Q: What does r2SCAN meta-GGA give for an O atom (bonded to 3 Ga; 2.75 Å from the defect) at an O vacancy with one H 2.2 Å away (charge -1; as H on metal; the missing O was bonded to 2 Ga and 1 Zn; the metals nearest to the vacant site are Ga at 1.6 Å, Ga at 1.7 Å, Zn at 2.4 Å, Ga at 3.0 Å and Ga at 3.1 Å) in amorphous Ga-Zn oxide (Ga:Zn = 5:1) (remark: such values missed their lab check; a learned potential made the glass; metals trap two of the electrons)?
A: The ¹⁷O quadrupole coupling constant (C_Q) is 6.08 MHz and the asymmetry parameter η of the electric field gradient tensor is 0.37.